Calculations on the oxygen-vacancy–hydrogen complex near the interface of o-Hf₀.₅Zr₀.₅O₂(100) grown on a-SiO₂ (3.0 Å from interface 1, on the orthorhombic Hf₀.₅Zr₀.₅O₂ side) with r²SCAN (remark: one site in one model; a metastable level in HSE06; the passivant doesn't stay bonded at the defect; a nearby site is lower; a lower state of another sort isn't counted; its depth differs with its charge; the same calculation in HSE06 missed its lab check) yield an E(+3/+2) − Ev, orthorhombic Hf₀.₅Zr₀.₅O₂ of 3.65 eV.